HSE06 ΔSCF on r²SCAN geometries predicts that an interstitial fluorine atom adjacent to a nitrogen substitutional on oxygen in low quartz (silica) (charge 0, atom: N with 1 F at 1.45 Å and 2 Si at 1.71 Å, part of the defect) (remark: such values missed their lab check) has a core-level N 1s binding-energy shift (relative to N on O's site at charge -1) of 5.82 eV.